Computed values

Compound  Symmetry  System  Functional  Result
Nb2IrCo5  Amm2  -  rMS-RPBEl  density of states within about 0.2 eV of the Fermi level 0.779 states/eV per atom
1T-TiTe2  P-3m1  +1.5% shear strain between [1-100] and [0001]  DFT (LDA)  density of states within about 0.2 eV of the Fermi level 0.512 states/eV per atom; mean Fermi velocity 3.943 10⁵ m/s
CaIrSi3  I4mm  -  DFT-PBEsol  density of states within about 0.2 eV of the Fermi level 0.376 states/eV per atom
Sc3As2  R-3m  -  DFT-PBEsol  density of states within about 0.2 eV of the Fermi level 0.831 states/eV per atom
Ti2Zn  P63/mmc  -  PBEsol+SOC  density of states within about 0.2 eV of the Fermi level 1.736 states/eV per atom
Mo2CuRh  I4/mmm  -  optPBE-vdW  density of states within about 0.2 eV of the Fermi level 1.178 states/eV per atom; mean Fermi velocity 3.216 10⁵ m/s
HfZrCo2Zn  Imm2  +2.25% strain along [010], no Poisson relaxation  revTPSS  density of states within about 0.2 eV of the Fermi level 0.901 states/eV per atom
Sc2PdAg  P4/mmm  -  BEEF-vdW  density of states within about 0.2 eV of the Fermi level 0.920 states/eV per atom; mean Fermi velocity 4.185 10⁵ m/s
MoPt2  Immm  -  DFT (LDA)  density of states within about 0.2 eV of the Fermi level 0.636 states/eV per atom; mean Fermi velocity 5.148 10⁵ m/s
WVS3Te  P3m1  -  r2SCAN+D3(BJ)  density of states within about 0.2 eV of the Fermi level 0.244 states/eV per atom; spin polarisation near the Fermi level -12.30 %; largest spin moment on one atom 1.107 μB
PtNiGe2Si2  R-3m  -  DFT (LDA)  density of states within about 0.2 eV of the Fermi level 0.340 states/eV per atom
TiNb2N3  Cm  -  DFT-PBEsol  density of states within about 0.2 eV of the Fermi level 0.512 states/eV per atom; shear modulus (Hill average) 203.3 GPa; Young's modulus (Hill average) 502.0 GPa; Drude plasma energy (mean over directions) 3.189 eV; resistivity times mean free path, ρλ (mean over directions) 14.86 10⁻¹⁶ Ω m²; Poisson's ratio (Hill average) 0.234
CuSi2  Fm-3m  -  DFT (LDA)  density of states within about 0.2 eV of the Fermi level 0.361 states/eV per atom; mean Fermi velocity 11.02 10⁵ m/s
Ga2AlP2As  P-3m1  at 6 GPa  optPBE-vdW  density of states within about 0.2 eV of the Fermi level 0.422 states/eV per atom
ScNb2Zn  P4/mmm  -  optB88-vdW  density of states within about 0.2 eV of the Fermi level 1.109 states/eV per atom
Ta2V3Ni  R-3m  -  DFT-PBEsol  density of states within about 0.2 eV of the Fermi level 1.122 states/eV per atom; shear modulus (Hill average) 90.63 GPa; Young's modulus (Hill average) 239.0 GPa; elastic constant C11 327.9 GPa; elastic constant C12 159.7 GPa; elastic constant C13 153.3 GPa